Calculated properties

When gaseous Fe(thd)3 (thd: 2,2,6,6-tetramethyl-3,5-heptanedionato) is calculated with ωB97M-V//PBE0-D3(BJ) (remark: a ground state's spin is unsure), the energy of the doublet relative to the sextet is 32.6 kJ/mol and the energy of the quartet relative to the sextet is 65.2 kJ/mol. When gaseous Fe(Me-amd)3 (Me-amd: N,N'-dimethylacetamidinato) is calculated with r²SCAN-D4//PBE0-D3(BJ) (remark: a ground state's spin is unsure), the energy of the doublet relative to the sextet is -9.9 kJ/mol and the energy of the quartet relative to the sextet is 35.9 kJ/mol.